Calculated properties

Calculations on AuZr6C4 (Cmcm) with r²SCAN yield a CIELAB lightness L* of 71, a CIELAB a* of 1, a b* of 1 and a CIELAB chroma C* of 2.
Calculations on La3Ga4Si2 (C2/m) with r²SCAN yield a CIELAB lightness L* of 74, a CIELAB a* of 7, a b* of 6 and a CIELAB chroma C* of 9.
Calculations on Y3Ni8Al (R3m) with r²SCAN yield a CIELAB lightness L* of 79, a CIELAB a* of 1, a b* of 4 and a CIELAB chroma C* of 4.
With r²SCAN, we obtain for Cu4Mg5 (C2/m) a CIELAB lightness L* of 88, a CIELAB a* of -2, a b* of -3 and a CIELAB chroma C* of 4.